Simulation summary

compound  space group  system  theory  remark  result  experiment
Mo2Ti10Zr3N15  P1, no. 1  near configuration  PET-MAD-S 1.6 (machine-learned potential)  -  pair interaction energy E_int (negative values indicate attraction) 0.074 eV  -
YAgO2  P6_3/mmc, no. 194  neutral Cu at an interstitial site, 32 atoms per supercell, pure elements as reference  GGA-PBE  doubtful: it includes the strain energy of another functional's geometry  defect formation enthalpy ΔHf 2.3 eV  -
WMoO6  Pm  sheet, 2 layers  rVV10  -  mean nearest-neighbor separation 1.791 Å; out-of-plane distance between the outermost atoms 13.57 Å; average layer-to-layer distance 7.153 Å  -
TaWMo2S8  Pmm2  neutral W-on-S antisite (next to 1 Mo and 2 W), 24-atom cell  DFT-LDA  -  density of states within about 0.4 eV of the Fermi energy 0.297 states/eV per atom  -
Bi4SeS3Cl4  Pm, no. 6  -  DFT-LDA  doubtful: it includes the strain energy of another functional's geometry  excess enthalpy over a mechanical mixture of Pnma BiSCl and Pnma BiSeCl 2.714 meV/atom  -
Cd3S2Se  P3m1, no. 156  neutral Cd interstitial, 36 atoms per supercell, pure elements as reference  PBE+D3  -  defect formation enthalpy ΔHf 1.9 eV  -
AlRuMnTa  F-43m, no. 216  Cu dopant on a Mn site, Cu doping level: 25%  DFT-LDA  -  unit-cell parameter a 6.007 Å; mean distance between the dopant and its 8 nearest neighbours 2.629 Å; relative change in volume per atom 0.540 %  -
SnGe2  P3m1, no. 156  -  GGA-PBEsol  doubtful  density of states within about 0.4 eV of the Fermi energy 0.092 states/eV per atom  -
CuNa3O2  R-3c, no. 167  -  PBE0  -  calculated bandgap 4.1 eV  -
cubic GaSb  -  -  DFT-LDA  -  unit-cell parameter a 6.056 Å; density ρ 5.726 g/cc; mean nearest-neighbor separation 2.622 Å; shortest interatomic distance d_min 2.622 Å  a = 6.094 Å (cubic, 298 K), density = 5.65 g/cm³ (sphalerite, X-ray density)
Sc2InN3  -  (10-10)-oriented slab, thickness ≈ 11 Å, indexed as {211} in the underlying cubic cell  GGA-PBE  -  calculated min. direct gap 0.387 eV  -
Zn5Mg2O7  R3m, no. 160  Ag dopant on a Zn site (site 5 of 5), sublattice concentration 1/15  PET-OMat-S (machine-learned potential)  -  ΔE_sub 3.6 eV  -
GaInO3  R-3, no. 148  (0001) slab, 9.4 Å thick layer  GGA-PBEsol  -  mean nearest-neighbor separation 1.984 Å; extent of the slab's atomic coordinates along the surface normal 7.192 Å; shortest interatomic distance d_min 1.908 Å  -
fcc Ag  -  (1 1 0) slab, 4.2 Å thick layer  revPBE+D3(BJ)  -  work function φ 4.1 eV  work function = 4.52 eV (single crystal, (110) face, photoelectric)
NbTiCN  P-1, no. 2  neutral Ti vacancy defect, 32 atoms per supercell, pure elements as reference  PET-OMAD-S (machine-learned potential)  -  defect formation enthalpy ΔHf 5.1 eV  -
MoZrN2  P-6m2, no. 187  (11-20) slab, 4.5 Å thick layer  DFT-LDA  -  density of states within about 0.2 eV of the Fermi energy 0.561 states/eV per atom  -